At the optB88-vdW//rev-vdW-DF2 level, the splitting of surface-bound MoO2Br2 into adsorbed MoOBr2 and one oxygen adatom on the silicon-terminated (112) face of tetragonal MoSi2 precovered with 8.1 chlorine atoms per square nanometer (1.24 nm² cell) (remark: the same calculation in rev-vdW-DF2 missed its lab check on clean surfaces' barriers; the layer has a lower arrangement that the search missed; the surface itself rearranges; the layer rearranges into a higher form than its reference, and a lower one may exist; may include a further rebuilding of the surface; it binds differently on the clean surface) shows a coverage-induced shift of the transition-state energy from its clean-surface value, both relative to the gas phase of 2.03 eV.

According to RPBE//rev-vdW-DF2, the reaction NH3* → NH2* + H* on Si-terminated NbSi2(10-12) precovered with 5.9 N per nm² (1.53 nm² cell) (remark: the layer has a lower arrangement that the search missed; the surface itself rearranges; counts from the reactant's rearranged layer; the top may be too high, as its layer is in a higher form than the reactant's) has a coverage-induced shift of the transition-state energy from its clean-surface value, both relative to the gas phase of -0.13 eV.

According to rev-vdW-DF2, the reaction Ir(MeCp)(cod)* → Ir(cyclo[CCH2CH2CHCHCH2CH2CH])(MeCp)* + H* on Ir(111) precovered with 3.7 N per nm² (1.61 nm² cell, cod: 1,5-cyclooctadiene) (remark: this method missed its lab check on clean surfaces' barriers; the clean surface's cell may differ in width; the clean surface's value is doubtful) has a coverage-induced shift of the transition-state energy from its clean-surface value, both relative to the gas phase of 0.30 eV.

According to rev-vdW-DF2, H2* → 2 H* on Al/Ir-terminated IrAl(110) at 8.8 Cl nm⁻² precoverage (1.02 nm² cell) (remark: this method missed its lab check on clean surfaces' barriers; the barrier may be too low, as DFT didn't follow the whole path; the clean surface's value is doubtful; it binds differently on the clean surface) has a coverage-induced shift of the transition-state energy from its clean-surface value, both relative to the gas phase of 1.47 eV.

At the r2SCAN+rVV10//rev-vdW-DF2 level, the decomposition of surface-bound TaF5 to surface-bound TaF4 and F on Si-terminated TaSi2(10-12) bearing an F precoverage of 15.7 per nm² (1.53 nm² cell) (remark: the same calculation in rev-vdW-DF2 missed its lab check on clean surfaces' barriers; the layer has a lower arrangement that the search missed; the surface itself rearranges; counts from the reactant's rearranged layer; the search may have missed a lower arrangement of the layer; may include a further rebuilding of the surface) shows a coverage-induced shift of the transition-state energy from its clean-surface value, both relative to the gas phase of 0.14 eV.

At the optB88-vdW//rev-vdW-DF2 level, the reaction CH3CH2I* → CH3CHI* + H* on Rh(111) precovered with 9.9 CO per nm² (1.01 nm² cell) (remark: the same calculation in rev-vdW-DF2 missed its lab check on clean surfaces' barriers; the clean surface's value is doubtful) shows a coverage-induced shift of the transition-state energy from its clean-surface value, both relative to the gas phase of 1.34 eV.

At the optB88-vdW//rev-vdW-DF2 level, the reaction Mo((CH3)3CN)2(N(CH3)2)2* → Mo(CH3C(CH2)(CH3)N)((CH3)3CN)(N(CH3)2)2* + H* on Mo(110) precovered with 5.7 CH3 per nm² (1.75 nm² cell) (remark: the same calculation in rev-vdW-DF2 missed its lab check on clean surfaces' barriers; getting through the layer probably has a higher barrier; it binds differently on the clean surface) shows a coverage-induced shift of the transition-state energy from its clean-surface value, both relative to the gas phase of 3.72 eV.

According to RPBE//rev-vdW-DF2, the reaction CH3OH* → CH3O* + H* on Ru(10-15) precovered with 1.2 dmpd per nm² (1.69 nm² cell, dmpd: 2,4-dimethylpentadienyl) (remark: the clean surface's cell may differ in width) has a coverage-induced shift of the transition-state energy from its clean-surface value, both relative to the gas phase of 0.13 eV.

At the optB88-vdW//rev-vdW-DF2 level, the Si3H8* + F* → SiH3SiH2SiH2* + HF* step on Si-terminated WSi2(112) (tetragonal phase) at 14.5 nm⁻² F precoverage (1.24 nm² cell) (remark: the same calculation in rev-vdW-DF2 missed its lab check on clean surfaces' barriers; the layer has a lower arrangement that the search missed; the surface itself rearranges; the layer rearranges into a lower form than its reference; may include a further rebuilding of the surface) shows a coverage-induced shift of the transition-state energy from its clean-surface value, both relative to the gas phase of 1.38 eV.

According to optB88-vdW//rev-vdW-DF2, the reaction Ni(acac)2* → Ni(CH3C(O)CHC(CH2)O)(acac)* + H* on Ni/Si-terminated NiSi(111) precovered with 3.9 CH3 per nm² (1.54 nm² cell, acac: acetylacetonate) (remark: the same calculation in rev-vdW-DF2 missed its lab check on clean surfaces' barriers; it binds differently on the clean surface) has a coverage-induced shift of the transition-state energy from its clean-surface value, both relative to the gas phase of 1.60 eV.

At the rev-vdW-DF2 level, the reaction Ni(Me-amd)2* → Ni(CH3NC(CH3)NCH2)(Me-amd)* + H* on Al/Ni-terminated NiAl(110) precovered with 7.3 CH3 per nm² (1.64 nm² cell, Me-amd: N,N'-dimethylacetamidinate) (remark: this method missed its lab check on clean surfaces' barriers; the barrier may be far too high, as the path may not begin at the reactant's lowest pose; the surface itself rearranges; the layer rearranges into a higher form than its reference, and a lower one may exist; the clean surface was searched harder than the layer; it binds differently on the clean surface) shows a coverage-induced shift of the transition-state energy from its clean-surface value, both relative to the gas phase of 2.61 eV.

At the r2SCAN+rVV10//rev-vdW-DF2 level, the splitting of SiH3N(CH3)2* into N(CH3)2* and SiH3* on the silicon-terminated (110) face of Mo3Si already carrying 16.3 adsorbed oxygen atoms per square nanometer (1.35 nm² cell) (remark: the same calculation in rev-vdW-DF2 missed its lab check on clean surfaces' barriers; the barrier may be too high, as the path starts above the reactants' lowest state; the surface itself rearranges; counts from the reactant's rearranged layer; the top may be too high, as its layer is in a higher form than the reactant's; the search may have missed a lower arrangement of the layer; may include a further rebuilding of the surface; it binds differently on the clean surface) shows a coverage-induced shift of the transition-state energy from its clean-surface value, both relative to the gas phase of 0.87 eV.

At the rev-vdW-DF2 level, the surface reaction NiCl2* + H* ⟶ NiCl* + HCl* over Si-terminated NiSi2(111) with 7.8 nm⁻² of preadsorbed H (1.15 nm² cell) (remark: this method missed its lab check on clean surfaces' barriers; the layer rearranges into a higher form than its reference, and a lower one may exist) shows a coverage-induced shift of the transition-state energy from its clean-surface value, both relative to the gas phase of 0.51 eV.

According to r2SCAN+rVV10//rev-vdW-DF2, the reaction AlH3(N(CH3)3)* → AlH3* + N(CH3)3* on Al-terminated RuAl(100) precovered with 1.9 dmbd per nm² (1.61 nm² cell, dmbd: 2,3-dimethylbutadiene) (remark: the same calculation in rev-vdW-DF2 missed its lab check on clean surfaces' barriers; only an estimate, as no saddle converged; the clean surface's cell may differ in width) has a coverage-induced shift of the transition-state energy from its clean-surface value, both relative to the gas phase of 0.47 eV.

According to optB88-vdW//rev-vdW-DF2, the reaction AlH3(N(CH3)3)* → AlH2(N(CH3)3)* + H* on Al-terminated Al3Ti(110) precovered with 6.4 I per nm² (1.4 nm² cell) (remark: the same calculation in rev-vdW-DF2 missed its lab check on clean surfaces' barriers; the layer has a lower arrangement that the search missed; it binds differently on the clean surface) has a coverage-induced shift of the transition-state energy from its clean-surface value, both relative to the gas phase of 0.22 eV.